Computed values

NaMoTl2F6 (Fm-3m) was studied in LDA, where its net moment equals 0.30 μB per atom.
AlCoRhNi (#47) was studied in MS-PBEl, where its net moment equals 0.64 μB per atom.
HfVN$_2$ (#141) was studied in PBEsol (remark: not the ground state), where its net moment equals 0.25 μB per atom.
Within LDA, FeCo2PdN (P4/mmm) (+3.38% shear strain between [110] and [001]) is found to have a net moment of 1.16 μB per atom.
AgNNi₃ (Pm3̄m, No. 221) (+3% biaxial strain parallel to (001), zero out-of-plane strain) was studied in r2SCAN, where its net moment equals 0.27 μB per atom.
Within TM, η-manganese(II) nitride ((001) biaxial strain, ε = +3%) is found to have a net moment of 0.00 μB per atom.
Within r2SCAN+rVV10, FePbF$_6$ (#225) is found to have a net moment of 0.52 μB per atom.
Within HSE12s, PtMnS4 (P2/m) (remark: not the ground state) is found to have a net moment of 0.50 μB per atom.
AgMn$_2$GaTe$_4$ (#121) was studied in PBEsol, where its net moment equals 0.00 μB per atom.
Within r2SCAN+rVV10, AlCrO$_2$Cl$_2$ (#25) is found to have a net moment of 0.50 μB per atom.
MgCo$_5$ (#189) (same cell size and shape as MgRh$_5$) was studied in r2SCAN (remark: doubtful: a control may not isolate what it is meant to, or may not be quite as described), where its net moment equals 1.54 μB per atom.
Within mBJ, double perovskite barium manganese tungstate (remark: not the ground state) is found to have a net moment of 0.50 μB per atom.